When an As dangling bond (backed by two Ga and one As) with added OH near the interface of Al2O3 on As-terminated GaAs(001) (1.2 Å into the GaAs from interface 2, the lower As-terminated (001) face of GaAs against Al2O3) is calculated with r2SCAN (remark: one site in one model; one charge is only metastable; a lower structure may be missing; the passivant also bonds to other atoms; a nearby site is lower; a lower state of another sort isn't counted; the same calculation in HSE06 missed its lab check), the transition level above valence band of GaAs (0/-1) is 0.95 eV.